First-principles data

- the reaction O3* → O2* + O* on Ru(0001) precovered with 5.9 Cl per nm², 1.02 nm² cell: optB88-vdW//rev-vdW-DF2 (remark: not checked against measurements; an adsorbed state may be short-lived; it may split as it lands) reaction energy (each species adsorbed separately) -2.88 eV
- ZrO2 with the monoclinic P21/c structure and dual cation substitution by Ge (3.12%) and Sn (3.12%), zero pressure, one Zr30GeSnO64 SQS: DFT-HSE06 (remark: not checked against measurements) mean optical permittivity 4.48
- N_O defect near the interface between amorphous SiO2 and the amorphous InGaZnO4 beneath it, 1.3 Å into the amorphous InGaZnO4 from interface 1, at a site bonded to 1 Ga + 2 In, Fermi level at the VBM of amorphous InGaZnO4, against N2 molecules and O2 molecules: DFT-HSE06 (remark: one site in one model; includes a wider rearrangement of the stack; an unsure charge correction; not checked against measurements) formation energy (charge +4) -3.16 eV
- gas-phase dissociative electron attachment e⁻ + Nb(SiMe3)F4 → Nb(SiMe3)F3 + F⁻: B2GP-PLYP-D3(BJ)//ωB97X-D3(BJ) (remark: not checked against measurements) thermochemical threshold energy at 0 K 2.03 eV
- Al(CH3)2* + ZrI4* → Al(CH3)2I* + ZrI3* over Al-terminated ZrAl3(110) in the D0_23 structure: harmonic transition-state theory on r2SCAN+rVV10//rev-vdW-DF2 (remark: the same calculation in rev-vdW-DF2 missed its lab check on barriers; close to its periodic image, so may depend on the cell's size; only an estimate, as no saddle converged) log10 of the forward rate constant in s⁻¹ (200 °C, per site at unit coverages) 5.4, log10 of the forward rate constant in s⁻¹ (300 °C, per site at unit coverages) 6.6, log10 of the forward rate constant in s⁻¹ (400 °C, per site at unit coverages) 7.3, log10 of the backward rate constant in s⁻¹ (300 °C, per site at unit coverages) 9.5
- the reaction CCCH2O* → CH2CC* + O* on Ir(100): RPBE//rev-vdW-DF2 (remark: not checked against measurements) reaction energy (each species adsorbed separately) -0.59 eV
- N on O's site near the interface of amorphous Al2O3 on amorphous InGaZnO4, 2.7 Å into the amorphous InGaZnO4 from interface 2, at a site bonded to 1 Ga + 2 In + 1 Zn: DFT-r2SCAN (remark: one site in one model; the glass itself may hold the carrier; the defect moves or rebonds away from this site; includes a wider rearrangement of the stack; not converged with the cell's size; an unsure charge correction; the same calculation in HSE06 missed its lab check) transition level above valence band of amorphous InGaZnO4 (+4/-1) 1.15 eV
- gaseous AlCl(OEt), name: chloro(ethoxo)aluminium: binary-encounter-Bethe (BEB) theory on G0W0 levels//ωB97X-D3(BJ) (remark: this method missed its lab check) peak total electron-impact ionization cross section 14.0 Å²
- MeOH adsorbed on fluorinated bixbyite In2O3(111), with 10.1 F per nm², adsorbed without dissociation, 0.56/nm²: HSE06-D3//r2SCAN+rVV10 (remark: not checked against measurements; one of several forms of this termination) adsorption energy (negative if bound) -1.29 eV
- Ge–H oxidation reaction between the germanium model cluster Ge(GeH3)3-H and H2SO5 in water, 3 extra explicit H2O, preassociated etchant at 1 mol/L, concerted oxidation: ωB97M-V/C-PCM//B3LYP-D4 (remark: this method missed its lab check; the change with temperature is unreliable; B3LYP-D4 and ωB97M-V disagree, so the saddle may be misplaced; probably too high, as this functional overestimates saddles with a long O-O bond; ωB97M-V's barriers for Ge and SiGe are far above those from measured etch rates) log10 of the Eyring rate per bond in s⁻¹ (80 °C, 1 mol/L of preassociated etchant) -10.5, log10 of the Eyring rate per bond in s⁻¹ (130 °C, 1 mol/L of preassociated etchant) -8.7
- Si–N bond rupture upon H3PO4 attack on the silicon nitride model compound Si(NH2)2(OH)-NHSiH3 in aqueous media, 1 M etchant, 3 more waters treated explicitly, associative channel: ωB97M-V/SMD//B3LYP-D4 (remark: this method missed its lab check) Gibbs energy of the second transition state relative to the separated reactants (2 H transfers, 25 °C) -25.6 kJ/mol, Gibbs energy of the second intermediate relative to the separated reactants (adduct, 25 °C) -57.1 kJ/mol, Gibbs energy of the third transition state relative to the separated reactants (Si-O forms, 25 °C) -18.1 kJ/mol
- α-cristobalite SiO2(101) with 4.9 single silanols per nm², band of the Si-O stretch of OH bonded to Si (mixed with the motion of the slab's own bonds; one mode per cell) at the reacting site before the step O-HfCl3* + H2 → O-HfHCl2* + HCl (earlier: HfCl4 binds at O-H and loses Cl as HCl), 1.6 nm² cell: r2SCAN+rVV10 mean length of the stretching bonds 1.634 Å, Cartesian force constant between the bond's two atoms (along the bond) 25.3 eV/Å², share of the named motion in the band 73 %
- the gas-phase ligand exchange ScHBr2 + SiH4 → ScH2Br + SiH3Br: collision-limit rate theory on r2SCAN-D4//ωB97X-D3(BJ) (remark: not checked against measurements; no saddle was found, and the real rate may be far lower) log10 of an upper bound on the rate constant in cm³ molecule⁻¹ s⁻¹ (100 °C, high-pressure limit) -30.0, log10 of an upper bound on the rate constant in cm³ molecule⁻¹ s⁻¹ (200 °C, high-pressure limit) -25.4, log10 of an upper bound on the rate constant in cm³ molecule⁻¹ s⁻¹ (300 °C, high-pressure limit) -22.4, log10 of an upper bound on the rate constant in cm³ molecule⁻¹ s⁻¹ (400 °C, high-pressure limit) -20.3
- CH2CHCH(a) → CHCHCH(a) + H(a) on the Si-terminated (110) face of Mo5Si3: rev-vdW-DF2 (remark: not checked against measurements) reaction energy (each species adsorbed separately) -0.18 eV
- an α-In2Se3-type monolayer of In2S2Se (S-In-Se-In-S from the bottom), uniform polarization reversal at fixed lattice, starting with the fourfold metal below and sixfold above, s is the path length over all atoms: r2SCAN+rVV10 (remark: not checked against measurements) energy relative to the start at s = 0.3 Å 3.4 meV per 5-atom cell, energy relative to the start at s = 0.61 Å 10.5 meV per 5-atom cell, energy relative to the start at s = 0.97 Å 15.7 meV per 5-atom cell, energy relative to the start at s = 1.24 Å 12.8 meV per 5-atom cell, energy relative to the start at s = 1.56 Å -2.9 meV per 5-atom cell, energy relative to the start at s = 1.88 Å -31.3 meV per 5-atom cell
- amorphous GaZnO_x (Ga/Zn = 1/1), O atom (bonded to 1 Ga and 3 Zn; to 1 Ga and 2 Zn without the defect; 3.15 Å from the defect) at interstitial H (charge -1; as H on metal; nearest metals Zn at 1.6 Å, Zn at 1.7 Å, Ga at 2.8 Å, Ga at 3.3 Å and Zn at 3.4 Å): DFT-r2SCAN (remark: such values missed their lab check; a learned potential made the glass; usually not the lowest form at this charge; includes a lasting rearrangement of the glass; the sign means little, as η is near 1) quadrupole coupling C_Q of ¹⁷O -2.84 MHz, field-gradient asymmetry η 1